We ran PBEsol ΔSCF on r2SCAN+rVV10 geometries on a surface Zr atom (bonded to 6 O, and to C of the adsorbate; 1.6 Å below the adsorbate-free surface's top heavy atom) beside the adsorbed product of the step OH* + aniline → NHPh* + H2O on hydroxylated m-ZrO2(-111) slab with 4.5 bridge-bonded OH per nm² of surface (coverage 0.75 × 10¹⁴ cm⁻²) (remark: its lab check passed, but had no case like this; its calibration, in a metal, may not carry over; the product may have lower forms; less sure for a transition metal in a compound) and found that its Zr 3d5/2 BE (vs. E_vac of the adsorbate-free surface, one-point calibration to experiment) is 185.47 eV.
We ran transition-state theory on rev-vdW-DF2//r2SCAN+rVV10 on the reaction O-H* + HfCpCl3 → O-HfCl3* + CpH (HfCpCl3 = trichloro(cyclopentadienyl)hafnium) at a full inhibitor layer of (dimethylamino)trimethylsilane (bound by SiMe3(NMe2) + H* → SiC3H9* + C2H7N; 2.5 per nm²), less one molecule per cell, on amorphous HfO2 with 6.7 OH per 100 Å² of surface (A = 1.19 nm², P = 10 Pa) (remark: not checked against measurements; one patch of a glass that a learned potential made; with estimated vibrations) and found that its log10[k(250 °C)/s⁻¹] for the adsorbed precursor state reacting is 3.4.
We ran RPBE on r2SCAN+rVV10 geometries on single Rh atom on freestanding 1T-ZrS2 monolayer with one S vacancy in the top S layer (remark: not checked against measurements) and found that its energy barrier for penetration through the sheet from above, measured from the landing site is 1.21 eV and its activation energy for passing through the sheet from below, starting from the landing site is 1.92 eV.
We ran transition-state theory on ωB97M-V//PBE0-D3(BJ) with Lindemann falloff on the gas-phase reaction CH2F2 → CHF + HF (remark: this method missed its lab check on main-group rates; the saddle lies below the separated products) and found that its log₁₀ of the unimolecular rate constant k_uni (s⁻¹) at 300 °C in 100 Pa of N2 is -16.8.
We ran RPBE on rescaled r2SCAN geometries on a free-standing (100) nanofilm (thickness 0.16 nm) of Mo [Im-3m, no. 229] (thickness of 1 atomic plane) (remark: this method missed its lab check on elements' work functions; the relaxation wasn't fully converged) and found that its Φ is 4.10 eV.
We ran ωB97M-V without VV10//ωB97X-D3(BJ) on gaseous InMe3(PMe3) (name: trimethyl(trimethylphosphine)indium) (remark: not checked against measurements) and found that its average static electronic dipole polarizability is 21.5 Å3.
We ran optB88-vdW//rev-vdW-DF2 on TiI4* → TiI3* + I* on the Si/Ti-terminated C54-TiSi2(131) surface (lattice parameters a < b < c) (remark: this method puts whole depositions too far uphill) and found that its energy of reaction with all species adsorbed separately is -0.66 eV.
When RhSi [P2_13, no. 198] is calculated with RPBE + defect scattering theory (remark: not checked against measurements; only the initial slope, as a whole at.% may add far less), the residual resistivity per at.% excess Si in the dilute limit, with Rh vacancies as the compensating defect is 194 micro-ohm cm.
When an O atom (neighbours Ga at 1.89 Å (which has 4 O), In at 2.07 Å (4 O), In at 2.13 Å (5 O); 2.08 Å from the defect) at an O vacancy holding one H (charge +1; as H on metal; the missing O was bonded to 3 In and 1 Ga; nearest metals In at 2.1 Å, Ga at 2.1 Å, In at 2.4 Å, In at 2.6 Å and In at 3.3 Å) in amorphous In-Ga oxide (In:Ga = 2:1) is calculated with LAK on r2SCAN geometries (remark: such values missed their lab check; a learned potential made the glass), the ¹⁷O NMR quadrupolar coupling parameter C_Q is 4.81 MHz and the quadrupolar asymmetry is 0.84.
When an O atom (bonded to 3 In and 1 Ga; to 2 In and 1 Ga without the defect; 3.67 Å from the defect) at an O vacancy (charge +2; the missing O was bonded to 2 In and 1 Ga; nearest metals In at 2.1 Å, In at 2.2 Å, Ga at 2.2 Å, In at 3.2 Å and In at 3.9 Å) in amorphous indium gallium zinc oxide with an atomic ratio of In:Ga:Zn = 4:1:1 is calculated with LAK on r2SCAN geometries (remark: such values missed their lab check; a learned potential made the glass), the ¹⁷O NMR quadrupolar coupling parameter C_Q is -2.58 MHz.
We ran DFT-r2SCAN on the hcp Ru(0001) / 4 atomic planes of bcc Ta(110) / hcp Ru(0001) junction (layers named in order from the bottom, domain matching 11:9:11 in surface cells, strain within 0.1%, close-packed rows offset in azimuth by 5° then 5° relative to the preceding layer) (remark: this method missed its lab check; an idealized interface) and found that its thermodynamic work of adhesion, Ta/upper Ru interface is 5.37 J/m2.
When the manganese-containing Σ = 3 (111)[1-10] symmetrical tilt (coherent twin) boundary in face-centred cubic Cu (substitutional (Cu replaced), solute loading 6.02 atoms per nm²) is calculated with PBEsol + Landauer transport (remark: the same calculation in r2SCAN missed its lab check on pure metals' clean boundaries; the solute hardly binds there; the solute's site lies off the boundary plane; what a magnetic solute adds depends strongly on the functional; may not be converged), the solute-induced increase in specific grain boundary resistance is 0.268 fΩ m², the specific resistance (resistance × area) is 0.295 fΩ m², the electron reflection coefficient R (mean) is 24.7 % and the area-normalised Landauer conductance, G/A is 0.8386 ×10¹⁵ S/m².